DFT results

Calculations on KSrCeCl6 [P-31c] with r2SCAN+U yield a net moment of 0.11 μB/atom.

Calculations on C10H18BF3NO3PS [P-1] with r2SCAN+rVV10 yield a mean Bader basin volume (C) of 10.7 Å³, a mean Bader basin volume (H) of 6.2 Å³, a mean Bader basin volume (B) of 4.5 Å³, a mean Bader basin volume (P) of 11.0 Å³, a mean Bader basin volume (O) of 17.8 Å³ and a mean Bader basin volume (N) of 13.0 Å³.

With r2SCAN, we obtain for Sc3Ag2Au [P4/mmm] a bulk modulus of 97 GPa.

With r2SCAN, we obtain for ScPt2Sn [Pmmn] an energy of formation of -0.95 eV/atom.

Calculations on Ca2Rh2GeSi [P4mm] with r2SCAN yield a field gradient Vzz (Rh) of -0.83 ×10²¹ V/m², a field gradient's asymmetry (Rh) of 0.66, a field gradient Vzz (Ge) of -2.35 ×10²¹ V/m², a field gradient's asymmetry (Ge) of 0.00, a quadrupole coupling size (Ge) of 11.1 MHz and a highest NQR line (Ge) of 1.85 MHz.

With r2SCAN with spin–orbit coupling, we obtain for α-CsB5O8 a valence spin splitting of 0.00 meV, a valence spin splitting coefficient α of 0.00 eV Å, a conduction spin splitting of 0.00 meV and a conduction spin splitting coefficient α of 0.00 eV Å.

Calculations on Sc8Ge3Se4S [R-3m] with r2SCAN yield an absorption of a small sphere in water (400 to 700 nm) of 17 μm²/μm³ and an absorption of a small sphere in water (700 to 1350 nm) of 7.1 μm²/μm³.

With r2SCAN+U, we obtain for Cs3Mn2O4 [P21/c] an energy above hull of 0.0 meV/atom and a density of 4.89 g/cm³.

With r2SCAN shifted to the HSE06 gap, we obtain for BaY2CuO5 [Pnma] a refractive index at 589 nm (along a) of 2.07, a refractive index at 589 nm (along b) of 2.06 and a refractive index at 589 nm (along c) of 1.98.

With r2SCAN, we obtain for Na6CoS4 [P63mc] a gap slope with pressure of -11.7 meV/GPa, a calculated gap slope with log volume of 0.40 eV, a calculated least direct gap slope with log volume of 0.40 eV, a log moment slope with log volume of 0.02 and a hydrostatic bulk modulus of 34.5 GPa.

With r2SCAN, we obtain for YScCu2 [P4/mmm] an absorption of a small sphere in water (400 to 700 nm) of 28 μm²/μm³ and an absorption of a small sphere in water (700 to 1350 nm) of 8.1 μm²/μm³.

With r2SCAN+rVV10, we obtain for Y8GaGe3Se4 [R-3m] a field gradient Vzz (Ga) of -7.89 ×10²¹ V/m², a field gradient's asymmetry (Ga) of 0.00, a quadrupole coupling size (Ga) of 32.6 MHz, a highest NQR line (Ga) of 16.3 MHz, a field gradient Vzz (Ge) of 4.28 ×10²¹ V/m² and a field gradient's asymmetry (Ge) of 0.26.

Calculations on RbCu2NiCl8 [P-3] with r2SCAN+U+rVV10 yield an energy of formation of -0.90 eV/atom.

Calculations on C30H24CoN4O14 [P-1] with r2SCAN+rVV10 yield a calculated band gap of 0.96 eV.

With r2SCAN, we obtain for Mg2Pt9In [P4/mmm] a nearest neighbours (Mg–Pt) of 2.77 Å, a nearest neighbours (Pt–Pt) of 2.77 Å and a nearest neighbours (Pt–In) of 2.80 Å.

Calculations on Au5Zn4Ga [P4/mmm] with r2SCAN yield an absorption of a small sphere in water (400 to 700 nm) of 11 μm²/μm³ and an absorption of a small sphere in water (700 to 1350 nm) of 2.4 μm²/μm³.